First-principles data

formula; system; functional; remark; O K-edge absorption cross section at the 1st of 4 peaks [Mb]; σ_abs at O K-edge peak 2 of 4 [Mb]; O K-edge XANES intensity at the top of peak 3 of 4 (as a cross section) [Mb]; photoabsorption cross-section σ at O K-edge peak 4 of 4 [Mb]
reduced-density amorphous InGaZnO₄ (ρ = 5.53 g cm⁻³); "O atom (neighbours Zn at 1.95 Å (which has 4 O), Zn at 1.95 Å (4 O), Zn at 2.02 Å (4 O), Zn at 2.04 Å (4 O); 3.45 Å from the defect) at an O vacancy (charge 0; the missing O was bonded to 1 In, 1 Ga and 1 Zn; nearest metals Zn at 1.4 Å, Ga at 1.7 Å, In at 1.9 Å, Zn at 2.8 Å and Zn at 3.4 Å), 1 eV line broadening, absolute energy scale set by the measured peak of ZnO"; r2SCAN with a full core hole; "not checked against measurements; a learned potential made the glass"; 1.12; 1.05; 0.63; 0.45